formula & symmetry & case & theory & remark & result \\
\hline
Ba2Rh & P63mc & - & BEEF-vdW & - & formation energy -0.23 eV per atom \\
ordered HfSn0.5Ge0.5O4 & Cmmm & - & DFT (LDA) & - & calculated Eg 1.90 eV \\
BaAuSi & P63/mmc & - & BLYP & - & lowest optical phonon frequency at Γ (imaginary shown as negative) 45.28 1/cm \\
Mg2SeTe & I-42d & - & PET-OMat-S (machine-learned potential) & - & mean atomic volume 30.5 Å³ per atom \\
Ni2Al3 & P63/mmc & in the unit cell of Ni2Si3 & HSEsol & - & calculated Eg 0.00 eV \\
In2Al5P3As4 & R3m & under uniaxial strain of -4.5% in the [0001] direction & DFT-PBEsol & - & lowest optical phonon frequency at Γ (imaginary shown as negative) 35.19 1/cm \\
NaLiCoSnO4 & P2/m & - & DFT-HSE06 & - & highest Γ-point phonon frequency of the simulation cell 576.2 1/cm; max. atomic spin moment ms 2.683 Bohr magnetons \\
ScBiO4 & P2/c & - & DFT-PBEsol & doubtful & ε∞ (isotropic average) 6.329; long-wavelength index of refraction (isotropic average) 2.516 \\
Cd2GeSn3Se6 & C2/m & - & mTASK & - & calculated Eg 0.00 eV \\
Cd3Ga3Sb3SeS2 & Cm & - & DFT-HSE06 & - & calculated Eg 0.90 eV \\
SrMgAu2In2 & P-3m1 & - & DFT-PBEsol & - & lowest optical phonon frequency at Γ (imaginary shown as negative) 44.79 1/cm \\
ordered In0.375Ga0.625P0.25As0.75 & R3m & at 3 gigapascals & DFT (LDA) & - & mean atomic volume 22.9 Å³ per atom \\